rearranged a-Si₃N₄ + F + NH system, recoil ejection of N from the surface, kick along the outward normal to the N atom, which has 3 N-Si bonds to the surface and lies 1.35 Å below the highest atom, 1.16 nm² cell at 0 K by r²SCAN molecular dynamics (remark: not checked against measurements; a learned potential made the glass) => Eth for recoil ejection 10.9 eV, Eth(recoil)/E_removal(frozen atoms) 1.14
Si(100)-(2×1), with one NH2 and one H on each dimer, and every NH2 on the same side of the row, recoil ejection of SiH from the surface, kick along the outward normal to the group SiH as a whole, which has 3 Si-Si bonds to the surface and whose Si lies 2.28 Å below the highest atom, 1.18 nm² cell at 0 K by r²SCAN molecular dynamics (remark: this method missed its lab check on differences between elements' cohesive energies) => Eth for recoil ejection 9.43 eV, Eth(recoil)/E_removal(frozen atoms) 1.34
uncovered Mo(211) substrate, recoil ejection of Mo from the surface, kick along the outward normal to the Mo atom, which has 8 Mo-Mo bonds to the surface and is outermost, 0.97 nm² cell at 0 K by r²SCAN molecular dynamics (remark: this method missed its lab check on differences between elements' cohesive energies) => Eth for recoil ejection 7.12 eV, Eth(recoil)/E_removal(frozen atoms) 1.04
α-cristobalite SiO2(101) with 4.9 Si-H per nm², recoil ejection of O from the surface, kick along the outward normal to the O atom, which has 2 O-Si bonds to the surface and lies 1.34 Å below the highest atom, 1.63 nm² cell at 0 K by r²SCAN molecular dynamics (remark: not checked against measurements) => Eth for recoil ejection 12.2 eV, Eth(recoil)/E_removal(frozen atoms) 1.28
initially bare TiN(100), then modified (N replaced by O: 2.8 per nm²), recoil ejection of O from the surface, kick along the outward normal to the O atom, which has 5 O-Ti bonds to the surface and lies 0.14 Å below the highest atom, 0.71 nm² cell at 0 K by r²SCAN molecular dynamics (remark: not checked against measurements) => Eth for recoil ejection 9.05 eV, Eth(recoil)/E_removal(frozen atoms) 1.12
initially bare monoclinic HfO2(-111), then modified (added HCl: 3.1 per nm²), recoil ejection of Cl from the surface, kick along the outward normal to the Cl atom, which has 1 Cl-Hf bond to the surface and is outermost, 1.31 nm² cell at 0 K by r²SCAN molecular dynamics (remark: not checked against measurements; the fragment may still share charge with the slab where its flight was stopped) => Eth for recoil ejection 5.95 eV, Eth(recoil)/E_removal(frozen atoms) 1.06
hydrogen-terminated Si₀.₅Ge₀.₅ (100)-(2×1) with singly capped dimer atoms, modified by adding 4.9 × 10¹⁴ cm⁻² of HCl, recoil ejection of SiCl3 from the surface, kick along the outward normal to the group SiCl3 as a whole, which has 1 Si-Ge bond to the surface and whose Si lies 1.18 Å below the highest atom, 1.22 nm² cell at 0 K by r²SCAN molecular dynamics (remark: not checked against measurements; the threshold for a recoil of one of its atoms alone could be quite different) => Eth for recoil ejection 3.86 eV, Eth(recoil)/E_removal(frozen atoms) 1.41